Calculated properties

amorphous SiO₂ surface with 4.1 OH groups per nm², band of the antisymmetric deformation of CH3 bonded to N (4 modes per cell) at the reacting site after the step O-H* + SiMe3(NMe2) → O-SiMe2(NMe2)* + CH4, A_cell = 1.5 nm² by PBEsol (remark: not checked against measurements; one small patch, and a learned potential made the glass; the product may have lower forms; rough, from few k-points) => in-plane IR intensity per cell (x + y) 84 km/mol
3C-SiC (space group F-43m) doped with 1.8×10²¹ cm⁻³ N occupying 3.7% of the Si sites, ordered neutral dopants, r2SCAN lattice parameters of the pristine host, site symmetry 3m, spin-orbit coupling neglected by TASK on r²SCAN geometries (remark: not checked against measurements; one dopant per cell can't show mixed charge states) => number of free charge carriers in the host bands per impurity atom 0.00
C-doped SiGe (F-43m, 8.7×10²⁰ cm⁻³, 3.7% of Ge sites substituted), ordered-alloy model without spin-orbit coupling, periodic arrangement of neutral dopant atoms, undoped bulk r2SCAN cell dimensions by r2SCAN (remark: not checked against measurements) => dopant-induced shift of the lowest CBM sublevel -0.062 eV, unfolded spectral weight of the lowest component of the split conduction band minimum 83 %, doping-induced energy shift of the second level from the bottom of the split CB edge manifold 0.079 eV, CB-edge spectral weight in the 2nd-lowest split level 11 %
NO adsorbed on 4H-SiC(0001), with one H on each top Si atom, coverage 1.02 per nm², intact by RPBE-D3//r²SCAN+rVV10 (remark: not checked against measurements; at best metastable, as a reacted form is lower in r2SCAN+rVV10) => E_ads (negative for stable adsorption) -0.09 eV
gas-phase DEA reaction HfOBr + e⁻ → HfO + Br⁻ by PBE0-D3(BJ)//ωB97X-D3(BJ) (remark: not checked against measurements) => 0 K thermochemical threshold energy 0.51 eV
gas-phase reaction Cd(NEt2)2 → Cd(NEt2) + NEt2 by a collision-limit estimate on CCSD(T)//PBE0-D3(BJ) (remark: not checked against measurements; a large T1 diagnostic; the program warned about an electronic state) => log10 of an upper bound on the high-pressure rate constant in s⁻¹ at 200 °C -8.5, log10 of an upper bound on the high-pressure rate constant in s⁻¹ at 300 °C -3.5, log10 of an upper bound on the high-pressure rate constant in s⁻¹ at 400 °C 0.1
dissociation of adsorbed CH₃C(CH₃)NCCHN into adsorbed CH₃C(CH₂)NCCHN and H on the Al/Co-terminated CoAl(110) surface by harmonic transition-state theory on r²SCAN+rVV10//rev-vdW-DF2 (remark: the same calculation in rev-vdW-DF2 missed its lab check on barriers; the slab's lower magnetic state isn't used) => log10 of the reverse rate constant in s⁻¹ at 300 °C, per site at unit coverages 3.5
the reaction Ru(cod)(CO)3(g) + 2 H2(g) → Ru(s) + 4 C2H4(g) + 3 CO(g), cod: 1,5-cyclooctadiene by ωB97M(2) with measured sublimation enthalpies (remark: the same calculation in ωB97M-V missed its lab check) => reaction enthalpy at 298 K 3.16 eV